First-principles data

| crystal | symmetry | case | method | remark | result |
|---|---|---|---|---|---|
| (110) Hf$_2$ZnIn surface | P4/mmm, tetragonal | slab thickness = 8.5 Å | HSE06 | - | calculated VBM–CBM gap 0.00 eV |
| Hf3ZrO8 | I-42m | Nb substituting for Hf (site 2 of 2), 1 in 12 | LDA | - | calculated maximum bandgap in the neighbourhood of the Fermi energy 3.517 eV; calculated electronic gap between occupied and empty levels 0.000 eV |
| YAg9Bi2 | C2/m | neutral Ag vacancy (site 1 of 3), 36-atom cell, from the pure elements | PET-OMAD-S (machine-learned potential) | - | E$_f$ 0.27 eV |
| rocksalt yttrium monoselenide | Fm-3m, cubic | neutral hydrogen at an interstitial site, cell size N$_{atoms}$ = 32 | r²SCAN | - | largest host-atom relaxation distance 0.228 Å |
| Mo2IrRh5 | Amm2 | neutral Rh-on-Ir antisite, 32-atom cell | HISS | - | density of electronic states g(E) within roughly 0.4 eV on either side of the Fermi level 0.585 states/eV per atom |
| (101) Cu$_2$SiSe$_4$ surface | I-42m, tetragonal | slab thickness = 14.2 Å | r²SCAN | - | surface energy γ 0.31 J/m^2 |
| Nb$_2$CrMn | Fm-3m, cubic | - | PET-OMat-S (machine-learned potential) | - | heat of formation -0.04 eV/atom |
| MgCdO$_2$ | I-42d, tetragonal | neutral magnesium vacancy defect, cell size N$_{atoms}$ = 32 | DD-r2SCANH | - | calculated maximum bandgap in the neighbourhood of the Fermi energy 2.047 eV; calculated electronic gap between occupied and empty levels 2.047 eV; net spin magnetization integrated over the cell 2 μB; maximum atom-resolved spin moment 0.505 μB |
| Ge$_2$Si$_3$C$_3$ | Amm2, orthorhombic | neutral silicon vacancy defect (3-fold site), cell size N$_{atoms}$ = 32 | r²SCAN | - | density of electronic states g(E) within roughly 0.4 eV on either side of the Fermi level 0.101 states/eV per atom |
| BaHgSnS$_4$ | Ama2, orthorhombic | niobium incorporated on the tin sublattice, 1 out of 4 | WC | doubtful: the moment doesn't fit the electron count, so bands are partly filled on this k-mesh | net spin magnetization integrated over the cell 0.656 μB; maximum atom-resolved spin moment 0.285 μB |
| (11-20) RuIrPd surface | P3m1, trigonal | slab thickness = 6.8 Å | r2SCAN+SOC | - | density of electronic states g(E) within roughly 0.2 eV on either side of the Fermi level 1.256 states/eV per atom |
| hexagonal Ni$_3$Sn | - | - | LDA | - | density of electronic states g(E) within roughly 0.4 eV on either side of the Fermi level 0.832 states/eV per atom |
| (10-10) Mg$_2$Ga surface | P6$_3$/mmc, hexagonal | slab thickness = 10.8 Å | r²SCAN | doubtful | density of electronic states g(E) within roughly 0.2 eV on either side of the Fermi level 0.304 states/eV per atom |
| Y$_{10}$Sn$_3$As$_3$ | P-62m, hexagonal | - | PBEsol | - | density of electronic states g(E) within roughly 0.4 eV on either side of the Fermi level 0.734 states/eV per atom |
| YAuAgAl | F-43m, cubic | neutral silver-on-aluminum antisite, 32-atom supercell, elemental reference states | r²SCAN | - | E$_f$ 0.56 eV |
| ZrNbVGe$_6$ | P2, monoclinic | - | SG4 | - | density of electronic states g(E) within roughly 0.4 eV on either side of the Fermi level 0.350 states/eV per atom; mixing energy relative to Zr$_2$VGe$_6$ and Nb$_2$VGe$_6$ in the C222 structure -4.147 meV/atom |